crystal & space group & theory & remark & mixing energy relative to Cu2Al2STe3 and Ag2Al2STe3 in the C2 structure [meV atom⁻¹] \\
\hline
CuAgAl2STe3 & P1 & rMS-RPBEl & doubtful: it includes the strain energy of another functional's geometry & 7.360 \\